Computed values

- Al$_{4}$SbAs$_{3}$ (P$\bar{4}$3m), neutral V$_\text{Sb}$, calculated in a cell of 32 atoms: PBEsol+D3(BJ) maximum site-projected spin moment 0.140 μB
- MnNi$_{2}$TiO$_{6}$ (R3): GGA-PBE maximum site-projected spin moment 2.365 μB
- GeSi$_{5}$N$_{8}$ (R$\bar{3}$m), neutral V$_\text{Si}$ (6-fold site), calculated in a cell of 28 atoms: r²SCAN maximum site-projected spin moment 0.474 μB
- VF2 (P42/mnm): GGA-PBE maximum site-projected spin moment 2.699 μB